First-principles data

| crystal | symmetry | case | functional | result | experiment |
|---|---|---|---|---|---|
| monoclinic InSbS4 | P2/m | - | r²SCAN+rVV10 | lattice contribution to the thermal conductivity at 300 K, maximized over direction (Boltzmann equation, r2SCAN functional) 11.66 W/(m K) | - |
| rhombohedral KZn4Sb3O12(3-1-21) surface | R3 | - | r²SCAN | surface formation energy 1.22 J/m^2 | - |
| orthorhombic Lu4Ni2C5(120) surface | Pmm2 | spin-unpolarized | r²SCAN | work function φ 3.26 eV | - |
| chalcopyrite ZnGeP2 | - | temperature: 300 | HSE06+D3 | largest principal value of the lattice thermal conductivity tensor at 300 K (HSE06, phonon BTE) 48.74 W/(m K); orientation-averaged phonon thermal conductivity at 300 K excluding phonon-isotope scattering (BTE with the HSE06 hybrid functional) 53.71 W/(m K); fractional four-phonon scattering rate Γ_4/Γ_tot of heat-carrying phonons at 300 K from the HSE06 Boltzmann transport equation (BTE) 9.7 %; HSE06 BTE mean free path Λ_50 at 50% thermal conductivity accumulation at 300 K 577.6 nm; lattice thermal conductivity κ_a at 300 K (Boltzmann transport, HSE06 hybrid functional) 48.74 W/(m K); κ_L along b at 300 K (BTE, HSE06) 48.74 W/(m K) | thermal conductivity 35 W/(m K) (single crystal, in the basal plane) |
| orthorhombic NiGe | - | - | r²SCAN | inverse absorption coefficient α⁻¹ at 30.4 nm from time-dependent density functional theory 25.3 nm; inverse absorption coefficient α⁻¹ at 58.4 nm from time-dependent density functional theory 15.1 nm; reflectivity at 30.4 nm (TDDFT) 0.38 %; reflectivity at 58.4 nm (TDDFT) 10.3 % | - |
| rhombohedral BiInSe3 | R3m | - | derived from AMSET without the carriers' screening of phonons (r²SCAN's bands fitted to HSE06's, with spin-orbit coupling), and from the phonons' Boltzmann equation (r²SCAN+rVV10) | peak p-type ZT at 600 K with the lattice thermal conductivity scaled from 300 K 0.374 | - |
| tetragonal Tm2CoIn8 | P4/mmm | - | r²SCAN | compression modulus 68 GPa | - |
| Cu2TeSe2 | C2/m | (11-2) surface | GGA-PBEsol | work function φ 4.92 eV | - |